Simulation summary

Compound; System; Functional; Remark; Result
clean Mo(110) surface; "reaction MoCl5 → MoCl5* (between the inhibitors) at a full inhibitor layer of butylamine (bound by BuNH2 → C4H10N* + ½ H2; 5.9 per nm²), less one molecule per cell,, lateral cell area 1.54 nm², under 10 Pa of gas"; transition-state theory on r2SCAN+rVV10; "not checked against measurements; from a constrained structure, not a true saddle; the adsorbed precursor is ionized, so this holds only at about one per cell; the top may be a constrained point on the way into the layer; with estimated vibrations"; "log10(ν / s⁻¹) of the reaction out of the adsorbed state at 400 °C 12.2; log10(k/s⁻¹) from the adsorbed state at 400 °C 7.9"
a-TiO2 (4.1 OH/nm²); "reaction [C5H7O2]* + MoO2Cl2 → Cl* + [C5H7O2]MoO2Cl* at a full inhibitor layer of acetylacetone (enol) (bound by Hacac + OH* → C5H7O2* + H2O; 2.0 per nm²), lateral cell area 1.46 nm², under 10 Pa of gas"; transition-state theory on r2SCAN+rVV10; "not checked against measurements; from a constrained structure, not a true saddle; one patch of a glass that a learned potential made; the constraint may raise the top; the top lies beyond the product, and no barrier on the way was located; with estimated vibrations"; log10(ν / s⁻¹) of the reaction out of the adsorbed state at 400 °C 13.2
amorphous HfO2 with 6.7 OH per nm²; "reaction O-[C5H13O2Si]* + Hf(NMe2)4 → O-Hf(NMe2)3* + [C5H13O2Si]NMe2* (Hf(NMe2)4 = tetrakis(dimethylamido)hafnium) at a full inhibitor layer of trimethoxy(propyl)silane (bound by Si(nPr)(OMe)3 + H* → SiC5H13O2* + CH4O; 2.5 per nm²), 1.19 nm² cell, gas at 10 Pa"; transition-state theory on r2SCAN+rVV10; "not checked against measurements; from a constrained structure, not a true saddle; one patch of a glass that a learned potential made; with estimated vibrations"; "log10(ν / s⁻¹) of the reaction out of the adsorbed state at 250 °C 7.5; log10(k/s⁻¹) from the adsorbed state at 250 °C -26.0"
amorphous Si3N4 with 4.3×10¹⁴ cm⁻² NH2 and 4.3×10¹⁴ cm⁻² NH; "reaction N-H* + MoCp2H2 → N-MoH(C5H5)2* + H2 (MoCp2H2 = bis(cyclopentadienyl)dihydridomolybdenum) at a full inhibitor layer of acetylacetone (enol) (bound by Hacac + NH2* → C5H7O2* + NH3; 3.4 per nm²), lateral cell area 1.16 nm², under 10 Pa of gas"; transition-state theory on r2SCAN+rVV10; "not checked against measurements; from a constrained structure, not a true saddle; its edge-sharing tetrahedra may be unusually reactive; its electronic state is in doubt; one patch of a glass that a learned potential made; the slab has a lower form; with estimated vibrations"; "log10(ν / s⁻¹) of the reaction out of the adsorbed state at 250 °C 11.5; log10(k/s⁻¹) from the adsorbed state at 250 °C -50.1"
clean Ru(0001) surface; "reaction HfCp(NMe2)3 → Hf(C5H5)(NMe2)2* + NMe2* (HfCp(NMe2)3 = (cyclopentadienyl)tris(dimethylamido)hafnium) at a full inhibitor layer of 1-hexyne (bound by BuCCH → C6H9* + ½ H2; 6.3 per nm²), less one molecule per cell,, lateral cell area 1.57 nm², under 10 Pa of gas"; transition-state theory on r2SCAN+rVV10; "not checked against measurements; a structure isn't fully relaxed; a surface atom is drawn up, over an unknown barrier; from a constrained structure, not a true saddle; with estimated vibrations"; "log10(ν / s⁻¹) of the reaction out of the adsorbed state at 250 °C 8.4; log10(k/s⁻¹) from the adsorbed state at 250 °C -56.6"
pristine TiN(100); "reaction Mo(cht)(CO)3 → C10H7MoO3* + H* (by C-H scission, on the surface's metal atoms; Mo(cht)(CO)3 = tricarbonyl(cycloheptatriene)molybdenum) at a full inhibitor layer of butanal (bound by butanal → C4H7O* + ½ H2; 5.6 per nm²), lateral cell area 1.78 nm², under 10 Pa of gas"; transition-state theory on r2SCAN+rVV10; "not checked against measurements; a higher saddle may lie on the way; its electronic state is in doubt; with estimated vibrations"; "log10(ν / s⁻¹) of the reaction out of the adsorbed state at 250 °C 10.8; log10(k/s⁻¹) from the adsorbed state at 250 °C -26.9"
a-SiO2 (4.1 OH/nm²); "reaction Ru(acac)2(CO)2 → Ru(acac)2(CO)* + CO (Ru(acac)2(CO)2 = bis(acetylacetonato)dicarbonylruthenium) at a full inhibitor layer of bis(dimethylamino)dimethylsilane (bound by SiMe2(NMe2)2 + H* → SiC4H12N* + C2H7N; 2.1 per nm²), lateral cell area 1.45 nm², under 10 Pa of gas"; transition-state theory on r2SCAN+rVV10; "not checked against measurements; one patch of a glass that a learned potential made; the slab has a lower form; with estimated vibrations"; "log10(ν / s⁻¹) of the reaction out of the adsorbed state at 250 °C 11.0; log10(k/s⁻¹) from the adsorbed state at 250 °C -11.6"
clean Cu(111) surface; reaction Ru(EtCp)2 → Ru(EtCp)* + EtCp* (Ru(EtCp)2 = bis(ethylcyclopentadienyl)ruthenium), lateral cell area 0.88 nm², under 10 Pa of gas; transition-state theory on r2SCAN+rVV10; "this method missed its lab check on sticking probabilities; from a constrained structure, not a true saddle; with estimated vibrations"; "log10(ν / s⁻¹) of the reaction out of the adsorbed state at 250 °C 12.4; log10(k/s⁻¹) from the adsorbed state at 250 °C 4.1"
clean W(110) surface; "reaction Hf(NMe2)4 → Hf(NMe2)3* + NMe2* (Hf(NMe2)4 = tetrakis(dimethylamido)hafnium) at a full inhibitor layer of butylphosphonic acid (bound by BuPO3H2 → PC4H10O3* + ½ H2; 5.4 per nm²), lateral cell area 1.48 nm², under 10 Pa of gas"; transition-state theory on r2SCAN+rVV10; "not checked against measurements; a structure isn't fully relaxed; a surface atom is drawn up, over an unknown barrier; from a constrained structure, not a true saddle; its electronic state is in doubt; the inhibitors move aside, over an unknown barrier; with estimated vibrations"; "log10(ν / s⁻¹) of the reaction out of the adsorbed state at 250 °C 8.2; log10(k/s⁻¹) from the adsorbed state at 250 °C -108.3"
a-Al2O3 (7.2 OH/nm²); "reaction O-H* + Ru(tmm)(CO)3 → O-Ru(CO)3(tmm·H)* (Ru(tmm)(CO)3 = tricarbonyl(trimethylenemethane)ruthenium) at a full inhibitor layer of bis(dimethylamino)dimethylsilane (bound by SiMe2(NMe2)2 + H* → SiC4H12N* + C2H7N; 1.8 per nm²), lateral cell area 1.11 nm², under 10 Pa of gas"; transition-state theory on r2SCAN+rVV10; "not checked against measurements; an unconfirmed saddle; one patch of a glass that a learned potential made; the slab has a lower form; with estimated vibrations"; "log10(ν / s⁻¹) of the reaction out of the adsorbed state at 250 °C 12.0; log10(k/s⁻¹) from the adsorbed state at 250 °C -1.4"